Computed values

Formula	Space group	Case	Method	Remark	Result
a-Si₃N₄ surface at coverages of 4.3 nm⁻² for F and 4.3 nm⁻² for NH	-	reaction F* + Hf(NMe2)4 → NMe2* + HfF(NMe2)3 (Hf(NMe2)4 = tetrakis(dimethylamido)hafnium), 1.16 nm² cell	r2SCAN+rVV10	not checked against measurements; its edge-sharing tetrahedra may be unusually reactive; one patch of a glass that a learned potential made; the slab has a lower form	reaction energy (from the separated reactants to the separated products) -0.44 eV
amorphous SiO₂ bearing 1.4 free OH groups per nm²	-	reaction Si* + Hacac(g) → Si(acac)* + H* (on O) at a top Si atom (originally bonded to 4 O), 1.45 nm² cell	HSE06-D3(BJ)//r2SCAN+rVV10	not checked against measurements; one patch of a glass that a learned potential made; the site is in a strained three-membered ring; the surface is metastable, as it has a lower form	reaction energy of the ligand's uptake -1.56 eV
P–Cr pair (neutral atoms, isolated)	-	lowest electronic state found, relative to the separate atoms	scalar-relativistic PBE0	not checked against measurements	interaction energy (1.8 Å apart) -0.711 eV; interaction energy (2 Å apart) -1.827 eV
self-supporting (001)-cut sheet of tetragonal anatase (I41/amd) TiO₂ made up of 5 layers of cations	-	bare	r2SCAN+rVV10	not checked against measurements	surface stress along the cell's 3.77 Å edge (positive if tensile) 2.84 N/m; surface stress perpendicular to the cell's 3.77 Å edge (positive if tensile) 2.85 N/m; magnitude of the shear surface stress along the cell's 3.77 Å edge 0.01 N/m
amorphous In₂O₃	-	O atom (bonded to 3 In; 2.42 Å from the defect) at interstitial H (charge -1; as H on metal; nearest metals In at 1.9 Å, In at 1.9 Å, In at 2.6 Å, In at 2.6 Å and In at 3.8 Å)	HSE06 on r2SCAN geometries	such values missed their lab check; a learned potential made the glass; usually not the lowest form at this charge	quadrupole coupling C_Q of ¹⁷O 4.65 MHz
reaction RuO(dmpd)* → Ru(dmpd)* + O* on Ru(10-11)	-	dmpd: 2,4-dimethylpentadienyl	harmonic transition-state theory on r2SCAN+rVV10//rev-vdW-DF2	the same calculation in rev-vdW-DF2 missed its lab check on barriers	log10 of the forward rate constant in s⁻¹ (200 °C) 10.6; log10 of the forward rate constant in s⁻¹ (300 °C) 11.0; log10 of the forward rate constant in s⁻¹ (400 °C) 11.3; log10 of the backward rate constant in s⁻¹ (300 °C, per site at unit coverages) 6.0
hydrogenated amorphous silicon carbon nitride (SiCN:H) with 39 at.% H (model composition Si₃₆N₂₂C₂₈H₅₄)	-	one HCl molecule, at one cell's lowest site, centred 2.27 Å from the nearest atom of the undisturbed glass, closest contact H to C 2.06 Å, at rest	r2SCAN+rVV10	the glass is a bond-switching model; for the intact gas, which may also react with the glass	harmonic wavenumber of the guest with the glass held still (highest mode) 2280 cm-1; harmonic wavenumber of the guest with the glass held still (2nd highest mode) 660 cm-1; harmonic wavenumber of the guest with the glass held still (3rd highest mode) 530 cm-1; harmonic wavenumber of the guest with the glass held still (4th highest mode) 120 cm-1; harmonic wavenumber of the guest with the glass held still (5th highest mode) 90 cm-1; harmonic wavenumber of the guest with the glass held still (6th highest mode) 60 cm-1
polar orthorhombic (Pca21) ZrO₂ with Yb on 6.25% of the cation sites and compensating vacancies on 1.56% of the O sites	-	stress-free, one quasi-random Zr30Yb2O63 cell, single domain, axis 1 the long one and 3 along the polarization as counted from fluorite	PBEsol	not checked against measurements	piezoelectric constant e33 -1.35 C/m²; piezoelectric constant e31 -1.14 C/m²; piezoelectric constant e32 -1.62 C/m²; piezoelectric constant e15 -0.18 C/m²; piezoelectric constant e24 0.75 C/m²
gas-phase reaction WF2Cl4 → WFCl4 + F	-	-	a collision-limit estimate on PBE0-D3(BJ)	not checked against measurements	log10 of an upper bound on the high-pressure rate constant in s⁻¹ (200 °C) -23.0; log10 of an upper bound on the high-pressure rate constant in s⁻¹ (300 °C) -15.8; log10 of an upper bound on the high-pressure rate constant in s⁻¹ (400 °C) -10.8
W (110), bare	-	reaction Mo(C6H6)2 → C12H11Mo* + H* (by C-H scission) at a full inhibitor layer of butanethiol (bound by BuSH → C4H9* + S* + ½ H2; 2.7 per nm²), 1.48 nm² cell	rev-vdW-DF2//r2SCAN+rVV10	not checked against measurements; from a constrained structure, not a true saddle; the inhibitors move aside, over an unknown barrier; the top may be a constrained point on the way into the layer; the true top may be higher	activation barrier (from the adsorbed state) 2.07 eV
H/Si(111) at 1 ML coverage (one H atop each surface Si)	-	band of the rock of CH3 bonded to C (mixed with the C-C stretch of CH3 bonded to C; the higher in wavenumber of 2 such; 3 modes per cell) at the reacting site after the step Si-H* + Hf(NEtMe)4 → Si-Hf(NEtMe)3* + HNEtMe, 1.2 nm² cell	r2SCAN+rVV10	the product may have lower forms	share of the named motion in the band 34 %
monoclinic HfO2	P21/c	interstitial Co, charge +1, spin 1, about Ci symmetry	DD-PBE0 on HSE06 geometries	-	net spin on all the Co atoms 1.91 electrons; net spin on all the Hf atoms -0.05 electrons; net spin on all the O atoms 0.15 electrons
reaction Ti(CH3NCH2)(N(CH3)2)3* → Ti(N(CH3)2)3* + CH3NCH2* on Si-terminated TiSi(210) (axes b < c < a)	-	-	harmonic transition-state theory on optB88-vdW//rev-vdW-DF2	the same calculation in rev-vdW-DF2 missed its lab check on barriers; the barrier may be too low, as DFT didn't follow the whole path	log10 of the forward rate constant in s⁻¹ (200 °C) 8.8; log10 of the forward rate constant in s⁻¹ (300 °C) 9.8; log10 of the forward rate constant in s⁻¹ (400 °C) 10.5; log10 of the backward rate constant in s⁻¹ (300 °C, per site at unit coverages) 2.0
Pb₂ZrTiO₆ (PZT 50/50)	R3m	substitutional Mo on the Ti site (MoTi), in the growth that favours it most, with chemical potentials relative to the elements of -1.9 eV for Mo and -5.26 eV for Ti	r2SCAN with HSE06 band edges	the defect may not keep this charge in a larger cell; not checked against measurements	formation energy with Fermi level at valence band top (charge -4) 16.36 eV
α-molybdenum disilicide	I4/mmm	substitutional P on the Si site (PSi)	PBEsol	not checked against measurements	lowest principal value of the elastic dipole (positive if it expands the crystal) -4.3 eV; middle principal value of the elastic dipole (positive if it expands the crystal) 0.3 eV; highest principal value of the elastic dipole (positive if it expands the crystal) 0.3 eV
NiAl (nickel monoaluminide)	Pm-3m	in shear on (110) along [001], other stresses relaxed	r2SCAN	-	stiffness of the softest long-wavelength acoustic wave (at 14% shear strain) 16.4 GPa; stiffness of the softest long-wavelength acoustic wave (at 17.5% shear strain) 5.4 GPa
H₃PO₄-induced splitting of Ga(OH)₂(H₂O)-PH₂ (GaP model cluster) at its Ga–P bond under aqueous conditions	-	3 further explicit waters, etchant at 1 mol/L, a path on which the metal first binds the new group	LC-ωPBE-D3(BJ)/SMD//B3LYP-D4	this method missed its lab check; the metal has fewer neighbors than in many solids, so may react far more easily than its film; the metal may hold too few waters; ωB97M-V's barriers on metals are below measured ones	Gibbs energy barrier at 25 °C (largest rise from the reactants or any minimum reached first) 58.1 kJ/mol; log10 of the Eyring rate per bond in s⁻¹ (25 °C, 1 mol/L of etchant) 2.6
interstitial O₂ in amorphous In-Zn-O (In:Zn = 2:1)	-	at a site beside a void where it rests at charge 0 as a triplet O2 molecule, with O bonded to Zn at 2.33 Å, and O bonded to Zn at 2.35 Å, Fermi level at the conduction band minimum, against O2 gas	r2SCAN	a learned potential made the glass; not checked against measurements, and a related check on crystals missed; without dispersion; one site in one model	formation energy (charge 0) 0.77 eV
gas-phase dissociative electron attachment e⁻ + TeMe(NCO) → TeMe⁻ + NCO	-	-	ωB97M-V//ωB97X-D3(BJ)	not checked against measurements	thermochemical threshold energy at 0 K 0.89 eV
bare α-Al2O3(0001)	-	band of the antisymmetric Si-C stretch of CH3 bonded to Si (mixed with the rock of CH3 bonded to Si; one mode per cell) at the reacting site after the step SiMe3(NMe2) → SiMe3* + NMe2*, 1.4 nm² cell	PBEsol	such values missed their lab check in r2SCAN+rVV10; the product may have lower forms	harmonic wavenumber 661 cm-1
reaction Cu(hfac)(cod)* + H* → Cu(cod)* + Hhfac* on Al-terminated θ-CuAl2(001)	-	Hhfac: hexafluoroacetylacetone (enol), cod: 1,5-cyclooctadiene, hfac: hexafluoroacetylacetonate	r2SCAN+rVV10//rev-vdW-DF2	this method puts whole depositions too far uphill; a bond is so stretched that an adsorbate may be little more than its pieces	reaction energy (each species adsorbed separately) -1.12 eV
a-Ga-Zn-O (cation ratio Ga:Zn = 1:5)	-	Zn atom (bonded to 4 O; 3.99 Å from the defect) at an O vacancy holding one H (charge +1; as H on metal; the missing O was bonded to 2 Ga and 1 Zn; nearest metals Ga at 1.7 Å, Zn at 1.8 Å, Ga at 3.0 Å, Zn at 3.5 Å and Zn at 3.5 Å)	HSE06 on r2SCAN geometries	such values missed their lab check; a learned potential made the glass; includes a lasting rearrangement of the glass	quadrupole coupling C_Q of ⁶⁷Zn 16.6 MHz
single Ir adatom on clean NiSi(010) (Pnma setting with b as the shortest axis)	-	-	r2SCAN+rVV10	probably depends on the cell's size; the thin slab distorts; the surface is metastable, as it has a lower form	distance to the nearest Si atom (at the easiest hop's saddle) 2.19 Å; height above the clean surface's outermost atom (at the easiest hop's saddle) 1.40 Å; Bader charge (at the easiest hop's saddle) -1.43 e; magnitude of its Hirshfeld spin moment (at the easiest hop's saddle) 0.00 μB
ZrO2	Pca21	B on Zr's site	HSE06	the carriers may be the host's own; a charge may not be stable; the host's gap may be too narrow; not checked against measurements	transition level above valence band (+3/+2) 0.64 eV; transition level below conduction band (+3/+2) 4.89 eV